DFT results

SrRhNiGa<sub>2</sub> [I-4m2] / DFT-PBEsol / bulk modulus 80 GPa
Hf<sub>2</sub>AlGe<sub>4</sub> [P-4m2] / PET-OMat-S (machine-learned potential) / bulk modulus 97 GPa
HfSn<sub>2</sub>SiO<sub>8</sub> [Immm] / DFT-PBEsol / bulk modulus 207 GPa
La2YScO6 [R3] / DFT (r2SCAN) / bulk modulus 131 GPa
TiNbGaC [P63mc] / SevenNet-0 (machine-learned potential) / bulk modulus 144 GPa
Ca<sub>4</sub>Pd<sub>3</sub>PtIn<sub>2</sub> [P1] / DFT-PBEsol / bulk modulus 68 GPa
HfTi<sub>2</sub>Ga<sub>2</sub> [P4/mbm] / HISS / bulk modulus 137 GPa
MgIn<sub>2</sub>Y<sub>3</sub>Zn<sub>3</sub> [Amm2] / PET-OMAD-S (machine-learned potential) / bulk modulus 63 GPa
Zr<sub>3</sub>Ti<sub>4</sub>As<sub>4</sub> [Immm] / MACE-MPA-0 (machine-learned potential) / bulk modulus 169 GPa
Nb2WCN2 [P-6m2] / PET-MAD-S 1.6 (machine-learned potential) / bulk modulus 273 GPa
Ag<sub>4</sub>SnSiS<sub>2</sub>Te<sub>4</sub> [Cm] / PET-OMAD-S (machine-learned potential) / bulk modulus 44 GPa
CoPd<sub>2</sub> [C2/m] / MEAM (force field) / bulk modulus 244 GPa